compound, space group, case, theory, remark, ΔE relative to the R3m ordered structure (25% unlike pairs) [meV atom⁻¹]
Hg2SSe, R3m, "ordered, space group R3m, 38% unlike pairs", SOGGA, doubtful: it includes the strain energy of another functional's geometry, 0.033
TiSiC2, R3m, "ordered, space group R3m, 12% unlike pairs", PET-OMAD-S (machine-learned potential), -, -24.17
CuPt-ordered InGaP2, R3m, "ordered, space group R3m, 50% unlike pairs", DFT-r2SCAN, -, 1.059
Cd2STe, R3m, R3m order with 38% unlike pairs, BEEF-vdW, -, 0.734